DFT results

| crystal | space group | case | functional | workfunction [eV] |
|---|---|---|---|---|
| Sc5N4(10-14) | R-3m | - | r²SCAN | 2.87 |
| TiPd8(110) | I4/mmm | - | r²SCAN | 4.82 |
| Zr3AlGe2Si3(331) | Cmcm | - | r²SCAN | 4.19 |
| LaCrB4 | Pbam | (100) surface | r²SCAN | 3.72 |
| Rh2FeIn(110) | Fm-3m | - | r²SCAN | 4.57 |
| TbNiIrAs2(101) | P4/nmm | NSP calculation | r²SCAN | 3.60 |
| W2Si3(103) | I4/mmm | - | r²SCAN | 4.72 |
| NbTeI | C2/m | (100) surface | r²SCAN+D4 | 4.86 |
| TiW2Au(102) | P42/mmc | - | r²SCAN | 4.51 |
| TaMo3N6(0001) | P63/mcm | - | r²SCAN | 6.98 |
| HfAu(001) | P4/nmm | - | PBEsol | 4.81 |
| Ti3Ni2Si3(130) | Cmcm | NSP calculation | r²SCAN | 4.52 |